DFT results

RbBiCoF6 [P3] by r²SCAN+U => electron effective mass mn* (density of states) 4.0 m_0, conduction-band effective DOS at 300 K 2e+20 cm^-3, energy separation to the next conduction band of the same spin 0.44 eV, exchange splitting between the conduction band minima of the two spin channels 0.38 eV, hole effective mass mp* 8.5 m_0, mdh* 9.5 m_0